Calculated properties

## RbRe3Cl10 (space group C2/m)
r2SCAN+rVV10 results
average QTAIM charge of Rb: 0.87 e
average QTAIM charge of Re: 1.34 e
average QTAIM charge of Cl: -0.49 e

## Y4SnCBi (space group Cmcm)
r2SCAN meta-GGA results
yttrium 4d occupation number per atom: 1.9
tin 5s occupation number per atom: 1.4
occupied Sn 5s band center relative to the Fermi level: -7.68 eV
tin 5p occupation number per atom: 3.3
occupied Sn 5p band center relative to the Fermi level: -2.18 eV
carbon 2p occupation number per atom: 3.3

## Ca2Pt5Si2 (space group P4/mmm)
r2SCAN meta-GGA results
R(450 nm): 60 %
R(550 nm): 66 %
R(633 nm): 64 %
R(650 nm): 64 %

## C4H3KN2O2S (space group P2/c)
r2SCAN+rVV10 shifted to the HSE06 gap results
refractive index extrapolated to infinite wavelength: 1.85
ε_inf: 3.43
index of refraction n for 589 nm light: 1.91
double refraction at long wavelengths: 0.310
birefringence at a wavelength of 589 nm: 0.353
Abbe's number: 18

## ZrCrAs (space group P-62m)
r2SCAN meta-GGA results
imaginary part of the interband dielectric function at 3 eV: 13
imaginary part of the interband dielectric function at 5 eV: 9.5

## V2Mo3Al (space group C2/m)
r2SCAN meta-GGA results
imaginary part of the interband dielectric function at 3 eV: 24
imaginary part of the interband dielectric function at 5 eV: 13

## Rb2SbOF5 (space group I4mm)
r2SCAN meta-GGA results
E_f: -2.6 eV per atom

## CuAl5Se8 (space group C2)
r2SCAN meta-GGA results
B/G: 1.67
longitudinal wave velocity: 4.45 km/s
sound velocity vT (shear mode): 2.57 km/s
mean sound speed: 2.85 km/s
ΘD: 295 K
κ_min: 0.64 W/(m·K)